We ran DFT-HSE06 on Sr2MgN6C6O6 [R-3] and found that its volume is 10.7 Å³ per atom. We ran vdW-DF-cx on Ta2Ti3C2N3 [P-6m2] and found that its volume is 10.4 Å³ per atom. We ran SevenNet-l3i5+D3(BJ) (machine-learned potential) on KRbCdZn2Se4 [Cm] and found that its volume is 26.2 Å³ per atom. When calcium metavanadate [C2/m] is calculated with PET-OMAD-S (machine-learned potential), the volume is 14.8 Å³ per atom.